First-principles data

hexagonal SnCuTb$_3$S$_7$ (space group P6$_3$), Sb$_{\mathrm{Sn}}$ center, in the growth regime where the defect forms most readily / r2SCAN with HSE06 band edges / E$_f$(q = +1, E$_F$ = E$_{VBM}$) -0.24 eV / E$_f$(q = 0, E$_F$ = E$_{VBM}$) 1.02 eV / E$_f$(q = -1, E$_F$ = E$_{VBM}$) 2.45 eV
triclinic TiZr$_3$Pb$_4$O$_{12}$ (space group P1), F$_{\mathrm{O}}$ center, Wyck. 1a, frac. coords. 0.5 0.91 0.01, most defect-favoring growth limit / r2SCAN with HSE06 band edges (remark: further charges may be stable) / E$_f$(q = +1, E$_F$ = E$_{VBM}$) -2.13 eV
3R beta-CuSCN, O$_{\mathrm{N}}$ center, equilibrated with the crystal's decomposition phases / r2SCAN with HSE06 band edges / E$_f$(q = +1, E$_F$ = E$_{VBM}$) 0.78 eV / E$_f$(q = 0, E$_F$ = E$_{VBM}$) 1.44 eV / E$_f$(q = -1, E$_F$ = E$_{VBM}$) 2.83 eV
Mg8B5N10I (space group Imma), I on N's site, site 16j at 0.14 0.12 0.1, in the growth that favours it most / r2SCAN with HSE06 band edges (remark: further charges may be stable) / E$_f$(q = +2, E$_F$ = E$_{VBM}$) 0.90 eV / E$_f$(q = +1, E$_F$ = E$_{VBM}$) 2.20 eV / E$_f$(q = 0, E$_F$ = E$_{VBM}$) 3.08 eV